First-principles data

Calculations on a neutral Ag vacancy in Li2CaAg2As2 (space group R-3m) (28-atom cell) with DFT-PBEsol yield a density of states within about 0.4 eV of the Fermi level of 0.138 states/eV per atom.